First-principles data

Sc on Zn's site in zinc-blende ZnS (F-43m) (in its lowest form at each charge) was studied in HSE06 hybrid DFT (remark: not checked against measurements), where its hydrostatic strain-induced shift in formation energy for charge state q = 0 at ΔV/V = -1.5% equals 85 meV, its hydrostatic strain-induced shift in formation energy for charge state q = 0 at ΔV/V = +1.5% equals -82 meV, its ΔE$_{f}$ at -2% biaxial strain in the (001) plane, lowest-energy defect orientation, q = 0 equals 48 meV, its ΔE$_{f}$ at +2% biaxial strain in the (001) plane, lowest-energy defect orientation, q = 0 equals -126 meV, its ΔE$_{form}$ (-1% strain, uniaxial stress ∥ [110], q = 0, most stable orientation) equals 13 meV and its ΔE$_{form}$ (+1% strain, uniaxial stress ∥ [110], q = 0, most stable orientation) equals -30 meV.
Within HSE06 hybrid DFT, a substitutional P impurity at the N site paired with a substitutional Ca impurity at the Ga site in wurtzite gallium nitride (#186) (most stable geometry for each charge state) (remark: not checked against measurements) is found to have an E$_{f}$(strained) − E$_{f}$(unstrained) for q = +1 at E$_{F}$ = E$_{VBM}$, hydrostatic ΔV/V$_{0}$ = -1.5% of 450 meV, an E$_{f}$(strained) − E$_{f}$(unstrained) for q = +1 at E$_{F}$ = E$_{VBM}$, hydrostatic ΔV/V$_{0}$ = +1.5% of -449 meV, a change in defect formation energy at -2% biaxial strain in the (001) plane for charge state +1, with the Fermi level at the VBM of 828 meV, a change in defect formation energy at +2% biaxial strain in the (001) plane for charge state +1, with the Fermi level at the VBM of -791 meV, a formation energy at -1% strain under [100] uniaxial stress relative to the unstrained crystal, charge state +1, energetically most favourable orientation, Fermi level at the valence band maximum of 62 meV and a formation energy at +1% strain under [100] uniaxial stress relative to the unstrained crystal, charge state +1, energetically most favourable orientation, Fermi level at the valence band maximum of -214 meV.
Within HSE06 hybrid DFT, Zn on Si's site next to interstitial Fe in diamond cubic Si (Fd-3m) (in its lowest form at each charge) is found to have a hydrostatic strain-induced shift in formation energy for charge state q = 0 at ΔV/V = -1.5% of 77 meV, a hydrostatic strain-induced shift in formation energy for charge state q = 0 at ΔV/V = +1.5% of -76 meV, a ΔE$_{f}$ at -2% biaxial strain in the (001) plane, lowest-energy defect orientation, q = 0 of 117 meV, a ΔE$_{f}$ at +2% biaxial strain in the (001) plane, lowest-energy defect orientation, q = 0 of -140 meV, a ΔE$_{form}$ (-1% strain, uniaxial stress ∥ [110], q = 0, most stable orientation) of 8 meV and a ΔE$_{form}$ (+1% strain, uniaxial stress ∥ [110], q = 0, most stable orientation) of -50 meV.
Within HSE06 hybrid DFT, a substitutional Y impurity at the Hf site paired with a substitutional C impurity at the O site in m-hafnium oxide (most stable geometry for each charge state) (remark: the supercell may bias an open shell's anisotropy; not checked against measurements) is found to have an E$_{f}$(strained) − E$_{f}$(unstrained) for q = +2 at E$_{F}$ = E$_{VBM}$, hydrostatic ΔV/V$_{0}$ = -1.5% of 70 meV, an E$_{f}$(strained) − E$_{f}$(unstrained) for q = +2 at E$_{F}$ = E$_{VBM}$, hydrostatic ΔV/V$_{0}$ = +1.5% of -108 meV, a change in defect formation energy at -2% biaxial strain in the (001) plane for charge state +2, with the Fermi level at the VBM of 234 meV, a change in defect formation energy at +2% biaxial strain in the (001) plane for charge state +2, with the Fermi level at the VBM of -404 meV, a ΔE$_{f}$ (q = +2, E$_{F}$ = E$_{VBM}$) at -1% strain under uniaxial stress along [100] of 20 meV and a ΔE$_{f}$ (q = +2, E$_{F}$ = E$_{VBM}$) at +1% strain under uniaxial stress along [100] of -33 meV.
Within HSE06 hybrid DFT, a Si monovacancy paired with a substitutional vanadium impurity at the Si site in 4H-silicon carbide (most stable geometry for each charge state) (remark: the spin is unsure; not checked against measurements) is found to have an E$_{f}$(strained) − E$_{f}$(unstrained) for q = -3 at E$_{F}$ = E$_{VBM}$, hydrostatic ΔV/V$_{0}$ = -1.5% of 148 meV, an E$_{f}$(strained) − E$_{f}$(unstrained) for q = -3 at E$_{F}$ = E$_{VBM}$, hydrostatic ΔV/V$_{0}$ = +1.5% of -162 meV, a change in defect formation energy at -2% biaxial strain in the (001) plane for charge state -3, with the Fermi level at the VBM of 206 meV, a change in defect formation energy at +2% biaxial strain in the (001) plane for charge state -3, with the Fermi level at the VBM of -890 meV, a formation energy at -1% strain under [100] uniaxial stress relative to the unstrained crystal, charge state -3, energetically most favourable orientation, Fermi level at the valence band maximum of -130 meV and a formation energy at +1% strain under [100] uniaxial stress relative to the unstrained crystal, charge state -3, energetically most favourable orientation, Fermi level at the valence band maximum of -252 meV.
A substitutional Zn impurity at the Sn site paired with a substitutional Al impurity at the Sn site in cassiterite (tin dioxide) (most stable geometry for each charge state) was studied in HSE06 hybrid DFT (remark: the supercell may bias an open shell's anisotropy; not checked against measurements), where its E$_{f}$(strained) − E$_{f}$(unstrained) for q = -2 at E$_{F}$ = E$_{VBM}$, hydrostatic ΔV/V$_{0}$ = -1.5% equals -93 meV, its E$_{f}$(strained) − E$_{f}$(unstrained) for q = -2 at E$_{F}$ = E$_{VBM}$, hydrostatic ΔV/V$_{0}$ = +1.5% equals 76 meV, its change in defect formation energy at -2% biaxial strain in the (001) plane for charge state -2, with the Fermi level at the VBM equals -62 meV, its change in defect formation energy at +2% biaxial strain in the (001) plane for charge state -2, with the Fermi level at the VBM equals -14 meV, its formation energy at -1% strain under [100] uniaxial stress relative to the unstrained crystal, charge state -2, energetically most favourable orientation, Fermi level at the valence band maximum equals 1 meV and its formation energy at +1% strain under [100] uniaxial stress relative to the unstrained crystal, charge state -2, energetically most favourable orientation, Fermi level at the valence band maximum equals 6 meV.
Within HSE06 hybrid DFT, interstitial O paired with a substitutional S impurity at the O site in alpha-quartz silica (#154) (most stable geometry for each charge state) (remark: not checked against measurements) is found to have an E$_{f}$(strained) − E$_{f}$(unstrained) for q = -2 at E$_{F}$ = E$_{VBM}$, hydrostatic ΔV/V$_{0}$ = -1.5% of 187 meV, an E$_{f}$(strained) − E$_{f}$(unstrained) for q = -2 at E$_{F}$ = E$_{VBM}$, hydrostatic ΔV/V$_{0}$ = +1.5% of -185 meV, a change in defect formation energy at +2% biaxial strain in the (001) plane for charge state -2, with the Fermi level at the VBM of -484 meV, a formation energy at -1% strain under [100] uniaxial stress relative to the unstrained crystal, charge state -2, energetically most favourable orientation, Fermi level at the valence band maximum of 66 meV and a formation energy at +1% strain under [100] uniaxial stress relative to the unstrained crystal, charge state -2, energetically most favourable orientation, Fermi level at the valence band maximum of -174 meV.
As on B's site next to C on As's site in cubic BAs (F-43m) (in its lowest form at each charge) was studied in HSE06 hybrid DFT (remark: not checked against measurements), where its E$_{f}$(strained) − E$_{f}$(unstrained) for q = -1 at E$_{F}$ = E$_{VBM}$, hydrostatic ΔV/V$_{0}$ = -1.5% equals 6 meV, its E$_{f}$(strained) − E$_{f}$(unstrained) for q = -1 at E$_{F}$ = E$_{VBM}$, hydrostatic ΔV/V$_{0}$ = +1.5% equals -11 meV, its E$_{f}$(ε) − E$_{f}$(0) for charge state q = -1 with E$_{F}$ at the VBM, biaxial strain ε = -2% in the (001) plane, most favorable orientation equals -186 meV, its E$_{f}$(ε) − E$_{f}$(0) for charge state q = -1 with E$_{F}$ at the VBM, biaxial strain ε = +2% in the (001) plane, most favorable orientation equals -326 meV, its formation energy at -1% strain under [110] uniaxial stress relative to the unstrained crystal, charge state -1, energetically most favourable orientation, Fermi level at the valence band maximum equals -137 meV and its formation energy at +1% strain under [110] uniaxial stress relative to the unstrained crystal, charge state -1, energetically most favourable orientation, Fermi level at the valence band maximum equals -161 meV.
Within HSE06 hybrid DFT, a substitutional C impurity at the O site paired with a substitutional C impurity at the O site in alpha-alumina (#167) (most stable geometry for each charge state) (remark: the supercell may bias an open shell's anisotropy; not checked against measurements) is found to have an E$_{f}$(strained) − E$_{f}$(unstrained) for q = +1 at E$_{F}$ = E$_{VBM}$, hydrostatic ΔV/V$_{0}$ = -1.5% of 240 meV, an E$_{f}$(strained) − E$_{f}$(unstrained) for q = +1 at E$_{F}$ = E$_{VBM}$, hydrostatic ΔV/V$_{0}$ = +1.5% of -242 meV, a change in defect formation energy at -2% biaxial strain in the (001) plane for charge state +1, with the Fermi level at the VBM of 576 meV, a formation energy at -1% strain under [100] uniaxial stress relative to the unstrained crystal, charge state +1, energetically most favourable orientation, Fermi level at the valence band maximum of 91 meV and a formation energy at +1% strain under [100] uniaxial stress relative to the unstrained crystal, charge state +1, energetically most favourable orientation, Fermi level at the valence band maximum of -76 meV.
A substitutional Ti impurity at the Hf site paired with a substitutional Mg impurity at the Hf site in HZO (#7) (ordered alloy, ground-state structure in each charge state) was studied in HSE06 hybrid DFT (remark: not checked against measurements), where its E$_{f}$(strained) − E$_{f}$(unstrained) for q = -2 at E$_{F}$ = E$_{VBM}$, hydrostatic ΔV/V$_{0}$ = -1.5% equals -27 meV, its E$_{f}$(strained) − E$_{f}$(unstrained) for q = -2 at E$_{F}$ = E$_{VBM}$, hydrostatic ΔV/V$_{0}$ = +1.5% equals 0 meV, its change in defect formation energy at -2% biaxial strain in the (001) plane for charge state -2, with the Fermi level at the VBM equals -182 meV, its change in defect formation energy at +2% biaxial strain in the (001) plane for charge state -2, with the Fermi level at the VBM equals -42 meV, its ΔE$_{f}$ (q = -2, E$_{F}$ = E$_{VBM}$) at -1% strain under uniaxial stress along [100] equals -38 meV and its ΔE$_{f}$ (q = -2, E$_{F}$ = E$_{VBM}$) at +1% strain under uniaxial stress along [100] equals 9 meV.
Within HSE06 hybrid DFT, C on N's site next to Ca on Al's site in wurtzite AlN (P63mc) (in its lowest form at each charge) (remark: the pair may not be bound; not checked against measurements) is found to have an E$_{f}$(strained) − E$_{f}$(unstrained) for q = -2 at E$_{F}$ = E$_{VBM}$, hydrostatic ΔV/V$_{0}$ = -1.5% of 338 meV, an E$_{f}$(strained) − E$_{f}$(unstrained) for q = -2 at E$_{F}$ = E$_{VBM}$, hydrostatic ΔV/V$_{0}$ = +1.5% of -338 meV, a change in defect formation energy at -2% biaxial strain in the (001) plane for charge state -2, with the Fermi level at the VBM of 1295 meV, a change in defect formation energy at +2% biaxial strain in the (001) plane for charge state -2, with the Fermi level at the VBM of -1342 meV, a formation energy at -1% strain under [100] uniaxial stress relative to the unstrained crystal, charge state -2, energetically most favourable orientation, Fermi level at the valence band maximum of 238 meV and a formation energy at +1% strain under [100] uniaxial stress relative to the unstrained crystal, charge state -2, energetically most favourable orientation, Fermi level at the valence band maximum of -246 meV.
Within HSE06 hybrid DFT, vanadium (V, which isn't a vacancy) on Zr's site in monoclinic ZrO2 (P21/c) (in its lowest form at each charge) (remark: the supercell may bias an open shell's anisotropy; not checked against measurements) is found to have a hydrostatic strain-induced shift in formation energy for charge state q = 0 at ΔV/V = -1.5% of -101 meV, a hydrostatic strain-induced shift in formation energy for charge state q = 0 at ΔV/V = +1.5% of 74 meV, a change in defect formation energy at -2% biaxial strain in the (001) plane for charge state 0 of -334 meV, a change in defect formation energy at +2% biaxial strain in the (001) plane for charge state 0 of 222 meV, a ΔE^f (q = 0, σ ∥ [100], ε = -1%) of -27 meV and a ΔE^f (q = 0, σ ∥ [100], ε = +1%) of 28 meV.